Computed values

| Crystal | Space group | System | Theory | Remark | Result |
|---|---|---|---|---|---|
| GaSb | - | - | HSE06+D3 | - | net moment 0.00 μB/atom |
| Ba4Nb2O9 | P321 | (01-11) surface | DFT (r2SCAN) | - | surface energy 0.84 J/m2 |
| SbB₃O₆ | C2 | - | a search for hops corrected in HSE06 (with a learned potential, which alone relaxed some or all structures) | - | migration barrier for interstitial Cu along the easiest path, by HSE06 0.284 eV |
| alpha-NbO₂(130) | I4₁/a | - | DFT (r2SCAN) | - | surface energy 1.25 J/m2 |
| Mg26HgSe27 | Fm-3m | - | the Wannier-Mott model (on r²SCAN's masses and permittivity) | by the Wannier-Mott model | theoretical binding energy of the exciton that the optical gap counts 0.12 eV |
| Zn₄MnIn₂Te₈ | I4̄m2 | - | r²SCAN+rVV10 | - | density 5.59 g/cm³; energy above competing phases 19 meV/atom; cohesive energy 2.86 eV/atom |
| MnRhAl₂ | I4/mmm | - | r²SCAN+rVV10 | - | bulk modulus 144 GPa |
| Hf3TaGa2 | Fmm2 | ion: N, by: interstitial, directions: 1 | r²SCAN (on a learned potential's structures, which DFT didn't relax again where its forces were small, with any size correction from that potential's own relaxations) | - | migration barrier for interstitial N along the easiest path 0.85 eV |
| Y₃ZnN | Pm3̄m | - | DFT (r2SCAN) | - | bulk modulus 87 GPa |
| orthorhombic Ru₂Si₃ | - | native silicon interstitial | the study of a defect (r²SCAN, against HSE06's band edges) | - | defect's formation energy in mid-gap, under the growth that favours it 1.53 eV; interstitial's formation energy in mid-gap, from its element 1.25 eV |
| ErMn₂Ge₂(103) | I4/mmm | - | RPBE | - | adsorption energy of H by RPBE 0.089 eV; adsorption energy of CO by RPBE -0.87 eV; adsorption energy of H less that of CO by RPBE 0.96 eV |
| PbPo(100) | Fm3̄m | atoms: as cut, against: Si | r²SCAN+rVV10 | - | semilocal ionisation energy 4.61 eV; semilocal electron affinity 4.03 eV |